DFT results

At the DFT (r2SCAN) level, K3SF in Pm-3m shows a hole conductivity effective mass (directional harmonic mean) of 1.100 mₑ, a G_VRH of 16.42 GPa, a Hill-averaged Young's modulus of 41.22 GPa, an elastic tensor component C11 of 66.59 GPa and an elastic tensor component C12 of 8.86 GPa.
According to r2SCAN+D3(BJ), O2 S1 in Aea2 (at 6 GPa) has a hole conductivity effective mass (directional harmonic mean) of 1.385 mₑ.
At the DFT (PBEsol) level, C6H12N2O4Sn in C2/c (remark: doubtful) shows a hole conductivity effective mass (directional harmonic mean) of 4.489 mₑ.
According to r2SCAN+D3(BJ), Hf2 S2 Se4 Sn1 in P3m1 (at 3 GPa) has a hole conductivity effective mass (directional harmonic mean) of 0.291 mₑ.